Computed values

| crystal | symmetry | system | functional | result |
|---|---|---|---|---|
| Fe3Ga | - | (110) film, about 8 Å thick | GGA-PBEsol | cell parameter a 4.029 Å; lattice parameter b 5.698 Å; mean distance to the closest neighbouring atom 2.430 Å; distance between the outermost atomic planes 6.634 Å |
| HgZn3S3Se | P3m1 | point defect Li_Hg, substitution level 1/4 | GGA-PBE | cell parameter a 3.906 Å; c-axis lattice parameter 13.23 Å; ⟨d_NN⟩ (dopant site, 4-fold coordination) 2.436 Å; change in average atomic volume -2.724 % |
| SnGe4Si7 | P1 | - | r²SCAN | cell parameter a 3.958 Å; lattice parameter b 6.880 Å; c-axis lattice parameter 10.48 Å |
| TiSiC2 | P3m1 | substitutional vanadium on the Ti site (site 2 of 3), substitution level 1/12 | GGA-PBEsol | cell parameter a 3.165 Å; c-axis lattice parameter 15.91 Å; ⟨d_NN⟩ (dopant site, 4-fold coordination) 1.925 Å; change in average atomic volume -0.611 % |